DFT results

Calculations on the (100) surface of CrMnAlC (Pmma) with r2SCAN meta-GGA yield a surface formation energy of 2.06 J m-2. Calculations on the (210) surface of NaBaGeTaO6 (F-43m) with r2SCAN meta-GGA yield a surface formation energy of 1.18 J m-2. Calculations on a (114)-oriented surface of GaIr2Mn7 (I4_1/amd, no. 141) with r2SCAN meta-GGA yield a surface formation energy of 1.93 J m-2. With r2SCAN meta-GGA, we obtain for the (10-11) surface of K4CdSbP (R3m) a surface formation energy of 0.19 J m-2. With r2SCAN meta-GGA, we obtain for a (210)-oriented surface of ScRbCs2F6 (Fm-3m, no. 225) a surface formation energy of 0.38 J m-2. Calculations on a (11-22)-oriented surface of Fe3TiScSi (P6_3mc, no. 186) with r2SCAN meta-GGA yield a surface formation energy of 2.20 J m-2. With r2SCAN meta-GGA, we obtain for a (20-21)-oriented surface of BeCo2B (P-6m2, no. 187) a surface formation energy of 2.28 J m-2. With r2SCAN+rVV10, we obtain for the (100) surface of Ni4Pd (I4/m) a surface formation energy of 2.60 J m-2.